DFT results

At the PBEsol level, a (101) film of Ru$_{2}$PtAl$_{3}$ (~11 Å thick ({310} of the parent cubic lattice), outermost Al replaced by Si) shows an average nearest-neighbour interatomic distance of 2.485 angstrom, a thickness t measured between outermost atomic centres of 10.16 angstrom and a nearest-neighbour distance from a substitution site to the rest of the slab of 2.356 angstrom.

According to PBEsol+D3, substitutional Ga on the In site in InAl$_{5}$As$_{6}$ in C2 (1/4 substitution) (remark: doubtful: it includes the strain energy of another functional's geometry) has a substitution energy E$_{sub}$ of -0.2 eV.

According to LDA, substitutional La on the Mo site in A15 Mo$_{3}$Sn in Pm-3n (4.17% La doping) has a density of electronic states g(E) within roughly 0.4 eV on either side of the Fermi level of 0.584 states/eV per atom.

According to HSE06, substitutional Nb on the Ta site in Hf$_{2}$TaMoSi$_{2}$ in Pmc2$_{1}$ (1/4 substitution) has a substitution energy E$_{sub}$ of 0.0 eV.